First-principles data

r2SCAN+rVV10 predicts that the band of the O-H stretch of hydrogen-bonded OH bonded to Si (one mode per cell) at the reacting site after the step O-H* + (O)2MoCl3* → (O)3MoCl2* + HCl (earlier: MoCl5 binds at O-H and loses Cl as HCl, then the grafted group loses Cl as HCl to another O-H) on a-SiO2 surface at a coverage of 4.1 OH/nm² (supercell cross-section 1.5 nm²) (remark: one small patch, and a learned potential made the glass; the product may have lower forms) has a mean length of the stretching bonds of 0.970 Å, a Cartesian force constant between the bond's two atoms (along the bond) of 45.3 eV/Å² and a hydrogen-bond length from H to O of 1.99 Å.
GGA-PBEsol predicts that the band of the antisymmetric C-H stretch of CH3 bonded to Ga (2 modes per cell) at the reacting site after the step AlMe2* → AlMe* + Me* (earlier: AlMe3 monomer dissociates at its bond to Me) on pristine amorphous InGaZnO4 (supercell cross-section 1.2 nm²) (remark: one small patch, and a learned potential made the glass; the product may have lower forms) has a mean length of the stretching bonds of 1.101 Å.
GGA-PBEsol gives the band of the Si-H stretch of SiH2 bonded to Cl and Ge (the higher in wavenumber of 2 such; one mode per cell) at the reacting site after the step SiH2Cl2(g) → SiH2Cl* + Cl* (at two bonded surface atoms (bare Si and bare Ge)) on otherwise H-covered Si(110) (1.3 nm² cell) (remark: the product may have lower forms) a mean length of the stretching bonds of 1.493 Å.
GGA-PBEsol predicts that the band of the C-H stretch of CH bonded to two C and Ru (5 modes per cell) at the reacting site after the step RuCp2 → Ru(C5H5)* + C5H5* on Ir(111), with a quarter layer of O in fcc hollows (2×2) (supercell cross-section 1.0 nm²) (remark: the product may have lower forms) has a mean length of the stretching bonds of 1.091 Å.
r2SCAN+rVV10 predicts that the band of the antisymmetric Mo-Cl stretch of Cl bonded to Al and Mo (mixed with the antisymmetric Al-Mo stretch of Mo bonded to four Al and four Cl; Al-Cl stretch of Cl bonded to Al and Mo; one mode per cell) at the reacting site after the step MoCl5 → MoCl4* + Cl* on bare Al(111) (1.1 nm² cell) (remark: the product may have lower forms) has a mean length of the stretching bonds of 2.426 Å, a Cartesian force constant between the bond's two atoms (along the bond) of 6.5 eV/Å² and a share of the named motion in the band of 35 %.
rev-vdW-DF2 predicts that the band of the antisymmetric N-H stretch of weakly hydrogen-bonded NH2 bonded to Hf and Si (one mode per cell) at the reacting site after the step N-H* + HfCl4 → N-HfCl3* + HCl on β-Si3N4(0001) with 6.0 NH2 and 6.0 NH per nm² (1.5 nm² cell) (remark: the product may have lower forms) has a mean length of the stretching bonds of 1.023 Å.
GGA-PBEsol predicts that the band of the Si-O stretch of OH bonded to Si (the lower in wavenumber of 2 such; 6 modes per cell) at the reacting site before the step O-H* + Hf(NMe2)4 → O-Hf(NMe2)3* + HNMe2 on OH-terminated 4H-SiC(0001) (one OH per surface Si atom) (supercell cross-section 1.0 nm²) (remark: an idealized termination) has a mean length of the stretching bonds of 1.665 Å.
GGA-PBEsol predicts that the band of the Ge-H stretch of GeH bonded to three Si (one mode per cell) at the reacting site after the step O-H* + SiMe3(NMe2) → O-SiMe3* + HNMe2 on Si0.5Ge0.5(100) with each dimer bearing OH at its Si end and H at its Ge end, on alternating sides from dimer to dimer along the row (supercell cross-section 1.2 nm²) (remark: one random arrangement of the alloy; the product may have lower forms) has a mean length of the stretching bonds of 1.544 Å.
r2SCAN+rVV10 gives the band of the C-H stretch of CH3 bonded to Si (one mode per cell) at the reacting site after the step SiMe3Cl → SiMe3* + Cl* on bare (-111) surface of monoclinic HfO2 (supercell cross-section 1.3 nm²) (remark: the product may have lower forms) a mean length of the stretching bonds of 1.096 Å and a Cartesian force constant between the bond's two atoms (along the bond) of 29.8 eV/Å².
r2SCAN+rVV10 gives the band of the C-H stretch of CH bonded to two C and O (one mode per cell) at the reacting site after the step AlMe2(OiPr) → AlMe(OiPr)* + Me* on clean Mo(110) surface (supercell cross-section 1.1 nm²) (remark: the product may have lower forms) a mean length of the stretching bonds of 1.113 Å and a Cartesian force constant between the bond's two atoms (along the bond) of 23.4 eV/Å².
GGA-PBEsol predicts that the band of the Mo-O stretch of O bonded to Ge and Mo (one mode per cell) at the reacting site after the step MoO2Cl2 → MoO2Cl* + Cl* on clean p(2×2)-reconstructed Ge(100) surface with asymmetric dimers (supercell cross-section 1.3 nm²) (remark: the product may have lower forms) has a mean length of the stretching bonds of 1.834 Å.
GGA-PBEsol gives the band of the Ga-O stretch of O bonded to Ga and Mo (mixed with the skeletal bend at Mo bonded to As, Cl and two O; skeletal bend at Ga bonded to three As and O; one mode per cell) at the reacting site after the step MoO2Cl2 → MoO2Cl* + Cl* on bare GaAs(110) (supercell cross-section 1.4 nm²) (remark: the product may have lower forms) a mean length of the stretching bonds of 2.162 Å.
GGA-PBEsol gives the band of the Si-O stretch of O bonded to three Al and Si (mixed with the symmetric Al-O stretch of O bonded to three Al and Si; one mode per cell) at the reacting site after the step SiMe3(NMe2) → SiMe3* + NMe2* on clean alpha-Al2O3 (0001) (supercell cross-section 1.4 nm²) (remark: other bonds also changed, which the equation doesn't show; the product may have lower forms) a mean length of the stretching bonds of 1.792 Å.
r2SCAN+rVV10 gives the band of the symmetric Ru-Al stretch of Al bonded to C, O and three Ru (mixed with the skeletal bend at Al bonded to C, O and three Ru; motion of the slab's own bonds; one mode per cell) at the reacting site after the step AlMe2(OiPr) → AlMe(OiPr)* + Me* on clean Ru(0001) surface (supercell cross-section 1.0 nm²) (remark: the product may have lower forms) a mean length of the stretching bonds of 2.575 Å, a Cartesian force constant between the bond's two atoms (along the bond) of 3.1 eV/Å² and a share of the named motion in the band of 27 %.
rev-vdW-DF2 predicts that the band of the symmetric La-F stretch of F bonded to two La (mixed with the antisymmetric La-F stretch of F bonded to four La; antisymmetric La-F stretch of F bonded to three La; one mode per cell) on fluorinated hexagonal La2O3(0001), with 15.0 F per nm² (supercell cross-section 1.2 nm²) (remark: one of several forms of this termination) has a mean length of the stretching bonds of 2.327 Å.
GGA-PBEsol gives the band of the antisymmetric Ti-O stretch of O bonded to three Ti (16 modes per cell) on O-terminated TiN(111) (a full O layer at the next N sites) with H on 1/3 of the O atoms (supercell cross-section 0.9 nm²) (remark: an idealized termination) a mean length of the stretching bonds of 1.971 Å.
r2SCAN+rVV10 predicts that the band of the antisymmetric N-C stretch of CH3 bonded to N (mixed with the rock of CH3 bonded to N; the higher in wavenumber of 2 such; 2 modes per cell) at the reacting site after the step Hf(NMe2)4 → Hf(NMe2)3* + NMe2* on bare GaN(10-10) (supercell cross-section 1.0 nm²) (remark: the product may have lower forms) has a mean length of the stretching bonds of 1.468 Å, a Cartesian force constant between the bond's two atoms (along the bond) of 18.4 eV/Å² and a share of the named motion in the band of 62 %.